fluorite-type BaCl₂ by r²SCAN0 -> density 3.52 g/cm³; vs experimental value: BaCl2 (Pnma): density = 3.86 g/cm³ (anhydrous)
Mn2O3 in C2/m by a learned potential, which relaxed it where DFT didn't -> volume, as a learned potential alone relaxes it 10.69 Å³ per atom, formation energy, as a learned potential alone relaxes it -1.947 eV per atom, energy above rivals, as a learned potential alone relaxes it 92 meV per atom